Computed values

Q: What does HSE06 give for the (10-10) La2Pd4InAl surface (P-3m1, #164) (thickness t = 11.7 Å) (remark: doubtful: it includes the strain energy of another functional's geometry)?
A: The surface energy is 1.33 J/m².

Q: What does N12 give for the (010) surface of La2PtCuGe4 (Amm2) (6.5 Å film) (remark: doubtful: it includes the strain energy of another functional's geometry)?
A: The surface energy is 1.23 J/m².

Task: estimate the r²SCAN+D3(BJ)+SOC result for the (10-11) Ir2CuAl4 surface (R-3m, #166) (thickness t = 10.8 Å) (remark: doubtful: it includes the strain energy of another functional's geometry).
Answer: surface energy 2.50 J/m²

Q: What does r²SCAN+D4 give for the (001) face of lithium cadmium borate (LiCdBO3) (P-1, #2) (thickness t = 16.5 Å)?
A: The surface energy is 0.51 J/m².

Q: What does r2SCAN give for the (100) KAgInCl6 surface (C2, #5) (thickness t = 10.4 Å)?
A: The surface energy is 0.16 J/m².

Q: What does HSEsol+SOC give for the (100) CaTi2Ir2 surface (I4/mmm, #139) (thickness t = 6.3 Å) (remark: doubtful: it includes the strain energy of another functional's geometry)?
A: The surface energy is 1.91 J/m².

Q: What does WC give for the (110) LiScPdSn surface (F-43m, #216) (thickness t = 11.4 Å) (remark: doubtful: it includes the strain energy of another functional's geometry)?
A: The surface energy is 1.28 J/m².

Task: estimate the WC result for the (010) FePdSb4 surface (P21/c, #14) (thickness t = 6.4 Å) (remark: doubtful: it includes the strain energy of another functional's geometry).
Answer: surface energy 0.84 J/m²

Q: What does PET-OMat-S (machine-learned potential) give for the (100) In4AlP3Sb2 surface (I-4m2, #119) (thickness t = 6.4 Å)?
A: The surface energy is 0.52 J/m².

Q: What does WC give for the (10-10) Pb5SnS4Se2 surface (P-3m1, #164) (thickness t = 10.9 Å) (remark: doubtful: it includes the strain energy of another functional's geometry)?
A: The surface energy is 0.54 J/m².

Q: What does PBEsol give for the (100) Ti2Bi surface (I4/mmm, #139) (thickness t = 4.1 Å) (remark: doubtful: the cells may differ in a second way, such as a distortion that only some of them made, so their differences needn't come from the stated change)?
A: The surface energy is 1.41 J/m².

Task: estimate the PET-OMat-S (machine-learned potential) result for the (100) surface of SrFe2NAs (Cmcm) (3.9 Å film).
Answer: surface energy 1.04 J/m²